crystal & space group & theory & result \\
\hline
CoRh3Pt & Cmcm & HSE06 & computed bandgap 0.00 eV \\
Tl2NpW3O12 & R-3m & r2SCAN+U & E_f -2.23 eV atom⁻¹ \\
Ca3Fe2Zr2SiO12 & I41/acd & r2SCAN+U & d_NN(Si–O) 1.64 Å; d_NN(Fe–O) 1.88 Å; d_NN(Zr–O) 2.06 Å; d_NN(Ca–O) 2.39 Å \\
Sr3CaMg4 & P4/mmm & r2SCAN & compression modulus 22 GPa \\
LaCd3P3 & P63/mmc & r2SCAN & volume per atom 24.4 Å3/atom \\
ScCrO2Cl2 & Pmm2 & r2SCAN+U+rVV10 & average partial charge on scandium by Bader partitioning 2.06 e; average partial charge on chromium by Bader partitioning 1.80 e; average partial charge on oxygen by Bader partitioning -1.30 e; average partial charge on chlorine by Bader partitioning -0.63 e \\
ZrTa2W & P4/mmm & r2SCAN & volume per atom 18.6 Å3/atom \\
Sr2CrSnO6 & C2/m & r2SCAN+U & number of 2p electrons per oxygen atom in filled states 5.1; occupied O 2p band center relative to the valence band maximum -2.64 eV \\
CuNi(SO4)2 & P21/c & r2SCAN+U & volume per atom 11.3 Å3/atom \\
Ca2NiRhZn & Imm2 & r2SCAN & Ca 3d partial density of states at the Fermi level per eV per Ca atom 0.21; Ni 3d partial density of states at the Fermi level per eV per Ni atom 0.47; Rh 4d partial density of states at the Fermi level per eV per Rh atom 0.42; Zn 3d partial density of states at the Fermi level per eV per Zn atom 0.014 \\
Mg3Zn8In & P3m1 & r2SCAN & principal EFG component V_zz at the In site 1.84 ×10²¹ V/m²; asymmetry parameter of the electric field gradient at In 0.00; magnitude of C_Q(In) 34.4 MHz; highest-frequency In NQR line 5.73 MHz \\
V2Ru3Zn & P4/mmm & r2SCAN & volume per atom 13.4 Å3/atom \\
SrPtGe & I41md & r2SCAN & CIELAB lightness L* 72; a* value 3; b* -3; chroma in the CIE L*a*b* colour space 4 \\
PbC12N4H10Br2 & P-1 & r2SCAN+rVV10 & number of 6s electrons per lead atom in filled states 2.0; occupied Pb 6s band center relative to the valence band maximum -6.07 eV; number of 6p electrons per lead atom in filled states 1.1; occupied Pb 6p band center relative to the valence band maximum -2.49 eV; number of 2p electrons per carbon atom in filled states 2.7; occupied C 2p band center relative to the valence band maximum -5.50 eV \\
SrCuN & C2/c & r2SCAN & C46 -2.3 GPa \\
RaH2Cl4 & Fddd & r2SCAN+rVV10 & E_f -1.58 eV atom⁻¹ \\